| Crystal | Space group | System | Method | Surface energy [J/m2] |
|---|---|---|---|---|
| Ba5Al4Si4H6 | R3m | (0001) surface | r2SCAN+rVV10 | 0.46 |